Computed values

HgPdSe2 (C2/m) by vdW-DF-cx => crystallographic density Dx 8.53 g/cm3
Ba2MgCd3Bi4 (P4/nmm) by r2SCAN+rVV10 => crystallographic density Dx 7.63 g/cm3, formation energy ΔEcp relative to the most competing phases 19 meV atom⁻¹, E_coh 2.63 eV atom⁻¹, D(EF) 0.037 per eV per atom
tetragonal LaPtSn (I41md) by DFT (r2SCAN) => formation energy per atom -1.08 eV atom⁻¹
monoclinic potassium metavanadate (KVO3) (C2/c) by r2SCAN+U => magnetization M 0.00 μB per atom
cubic Ba3MnSe4 (I-43m) by DFT (r2SCAN) => calculated Eg 2.16 eV
WCoGe (Pnma) by DFT (r2SCAN) => bulk modulus 230 GPa
Zr2TiB6 (P6/mmm) by DFT (r2SCAN) => V/N 9.8 Å³/atom
orthorhombic sodium dithionate (Na2S2O6) (Fdd2) by hybrid DFT (HSE06) => calculated lowest direct bandgap 7.30 eV
CoOsIr (Ama2) by DFT (r2SCAN) => largest atomic magnetic moment 1.56 μ_B, μ_0M_s 0.44 T, absolute DOS spin polarization at EF 9 %, lowest energy among non-FM spin configurations, referenced to FM 7 meV per magnetic atom
orthorhombic Sc5MnSi2 (Cmcm) by DFT (PBE) => largest atomic magnetic moment 2.35 μ_B, μ_0M_s 0.00 T, absolute DOS spin polarization at EF 0.0 %, lowest energy among non-FM spin configurations, referenced to FM -18 meV per magnetic atom
tetragonal FeCrI2F2 (I4122), transition: Néel by r2SCAN+U fit to orders, Monte Carlo => T_N from exchange constants fitted to spin-configuration energies 50 K
CeNiBC (P4/nmm) by DFT (PBEsol) => f-electron excitation energy to the unoccupied bands in the Hubbard-I approximation 0.5 eV
hexagonal K3CoO3Br (P63/m) by r2SCAN+U+rVV10 => crystallographic density Dx 3.08 g/cm3, formation energy ΔEcp relative to the most competing phases 38 meV atom⁻¹
tetragonal CaSnF4 (P4/nmm) by r2SCAN+rVV10 => V/N 14.4 Å³/atom
tetragonal RbCr2F6 (I-4m2) by r2SCAN+U => calculated Eg 1.28 eV
SnS (Ama2) by hybrid DFT (HSE06) => calculated lowest direct bandgap 1.35 eV [experiment: SnS (orthorhombic, Pnma): smallest direct gap 1.3 eV (approximate)]